| crystal | case | theory | remark | result |
|---|---|---|---|---|
| bare Mo(110) | reaction C2H5S* → C2H4 + SH* at a full inhibitor layer of ethanethiol (bound by EtSH → C2H5S* + ½ H2; 5.9 per nm²), 1.54 nm² cell | transition-state theory on optB88-vdW//r2SCAN+rVV10 | r2SCAN+rVV10 missed its lab check on layers' densities and losses; with estimated vibrations | Arrhenius activation energy of the forward reaction (250 °C) 1.24 eV; log10 of the rate constant of the forward reaction in s⁻¹ (250 °C) 1.3; log10 of the reverse rate constant in s⁻¹ (250 °C) 10.9 |
| Cl⁻ formation from gaseous GeCl3(OSiH3) by electron-induced ion-pair dissociation, leaving GeCl2(OSiH3)⁺ | - | B2GP-PLYP-D3(BJ)//ωB97X-D3(BJ) | not checked against measurements | thermochemical threshold energy at 0 K 8.40 eV |